First-principles data

Q: What does HSE06+D3 give for CaOCl [C2/m, monoclinic]?
A: The mean interlayer spacing ⟨d⟩ is 8.759 Å.

Q: What does r²SCAN give for the point defect O(N) (site 2 of 4) in scandium gallium nitride Sc₇GaN₈ [C2/m, monoclinic] (1/24 substitution)?
A: The length of lattice vector a is 13.86 Å, the b lattice parameter is 3.152 Å, the lattice parameter c is 10.44 Å, the average of the 6 shortest interatomic distances from the doping site is 2.289 Å and the per-atom volume change ΔV/V0 is -0.148 %.

Q: What does HISS give for MnPdCu4 [F-43m]?
A: The average DOS within approximately ±0.4 eV of the Fermi level is 0.257 states/eV per atom, the spin polarisation in the vicinity of the Fermi level is -5.24 % and the maximum spin magnetic moment on a single atom is 4.628 μB.

Q: What does r²SCAN give for the neutral point defect Sn(Ca) (site 1 of 4) in Ca₇Sn₂GeN₂ [Cmmm, orthorhombic] (24-atom host supercell)?
A: The average DOS within approximately ±0.4 eV of the Fermi level is 0.190 states/eV per atom.

Task: estimate the PBEsol result for the neutral point defect Pd(Mg) (14-fold site) in Mg-Pt-Pd-Ag compound Mg₄Pt₂PdAg [R-3m, rhombohedral] (32-atom cell, chemical potentials of the pure elements).
Answer: ΔEf 1.0 eV

Q: What does PBEsol give for the yttrium platinum selenide Y₅PtSe₄ [I4/mmm, tetragonal]?
A: The formation energy is -1.7 eV per atom.

Task: estimate the r²SCAN result for the neutral point defect V(Sn) in Hf-Zr-Sn compound HfZrSn [Pnma, orthorhombic] (24-atom host supercell).
Answer: mean radial displacement of the defect's first coordination shell (positive outward) -0.044 Å and largest displacement of a host atom 0.176 Å

Task: estimate the SOGGA result for a (010)-oriented surface of TaPt₂Se₃Te₃ [Cm, monoclinic] (film thickness 5.8 Å) (remark: doubtful: it includes the strain energy of another functional's geometry).
Answer: surface energy σ 0.6 J/m2

Task: estimate the PET-OMat-S (machine-learned potential) result for a (100)-oriented surface of tantalum niobium carbide TaNb₃C₂ [Pmn2₁, orthorhombic] (film thickness 9.2 Å).
Answer: surface energy σ 3.0 J/m2

Task: estimate the HSE06+D3(BJ) result for an ultrathin sheet of hafnium zirconium vanadium sulfide HfZrVS₆ [R3, rhombohedral] (1 layer thick) (remark: doubtful).
Answer: computed Eg 0.8 eV

Q: What does HSEsol give for the Mg-Rh-Zn compound MgRh₂Zn [P4/mmm, tetragonal]?
A: The average DOS within approximately ±0.4 eV of the Fermi level is 0.381 states/eV per atom.

Task: estimate the r2SCAN0 result for the neutral point defect V(O) (site 2 of 2) in NaIO₃ (sodium iodate) [Pnma, orthorhombic] (40-atom host supercell).
Answer: computed widest DOS gap near the Fermi level EF 4.735 eV and computed occupied-unoccupied gap 4.735 eV